Fr3At2IBr3Cl3 in Cm
functional: TASK
computed energy band gap: 2.73 eV

Mn2W in I4/mmm
functional: DFT-LDA
computed energy band gap: 0.00 eV